We ran MACE-MPA-0 (machine-learned potential) on the CaPd4Bi2(1 0 0) surface (space group No. 136) (4.0 Å thick film) and found that its specific surface energy is 0.87 J/m^2.
We ran rMS-RPBEl on Ga substituting for In in Mg3Pd4In2 (space group No. 164) (site fraction 1/8) and found that its electronic DOS in a window of about ±0.4 eV centered on the Fermi energy is 0.369 states/eV per atom.